Simulation summary

Formula; System; Method; Remark; Result
4H-SiC; germanium at the silicon position adjacent to fluorine at the carbon position (GeSi–FC), 4H, q = -1, C1 defect symmetry; PBEsol at r²SCAN's lattice; -; d(F–Si) at the defect 1.659 angstrom
amorphous phase of In-Ga-Zn-O with 1:2:1 cation stoichiometry; O atom (bonded to 3 Ga and 1 Zn at 1.85 to 2.14 Å), pristine structure from quench run 7; HSE06 on r²SCAN geometries; "such values missed their lab check; a learned potential made the glass"; ¹⁷O C_Q -2.45 MHz